Computed values

At the r2SCAN+rVV10 level, the (02-21) facet of In2 Te1 (space group P-3m1, #164) shows a WF of 3.83 eV. At the DFT (r2SCAN) level, the (101) surface of SrPt2As2 (space group I4/mmm) shows a WF of 4.57 eV. According to DFT (r2SCAN), the (2 1 1) facet of Ta1 Tc1 (space group Pm-3m, #221) has a WF of 3.90 eV. According to DFT (r2SCAN), the (0 0 1) facet of Bi1 Nb9 (space group P4/nmm, #129) has a WF of 4.13 eV. At the DFT (r2SCAN) level, the (2 2 1) facet of Cd3 Li1 (space group Pm-3m, #221) shows a WF of 3.86 eV. At the DFT (PBEsol) level, the (111) surface of HfZnGa2 (space group P4/mmm) shows a WF of 4.51 eV. At the DFT (r2SCAN) level, the (0 1 0) facet of Hf1 O1 Zr2 (space group Pnna, #52) shows a WF of 4.13 eV. According to r2SCAN+rVV10, the (0001) surface of CaCuP (space group P63/mmc) has a WF of 2.22 eV. At the DFT (r2SCAN) level, the (3 3 1) facet of L21 Co2MnGe shows a WF of 4.28 eV. At the DFT (r2SCAN) level, the (11-22) facet of Ag1 Ba1 Cu1 (space group P-6m2, #187) shows a WF of 2.60 eV. At the DFT (r2SCAN) level, the (2 2 1) facet of Ni1 Pt2 Ti1 (space group P4/mmm, #123) (nonmagnetic calculation) shows a WF of 4.64 eV. At the DFT (r2SCAN) level, the (1 1 2) facet of Ir1 Os1 Sb2 Zr2 (space group P-4m2, #115) shows a WF of 3.97 eV. At the DFT (r2SCAN) level, the (10-14) surface of Tc4C (space group R-3m) shows a WF of 4.63 eV. At the DFT (r2SCAN) level, the (1 1 3) facet of Ag2 Au5 Pd5 (space group P-4m2, #115) shows a WF of 5.11 eV. According to DFT (r2SCAN), the (0 0 1) facet of Au1 Cu1 Hf2 Zr2 (space group P4/mmm, #123) has a WF of 4.44 eV. At the DFT (r2SCAN) level, the (10-17) facet of Co1 Fe4 Ge2 (space group R-3m, #166) shows a WF of 4.51 eV.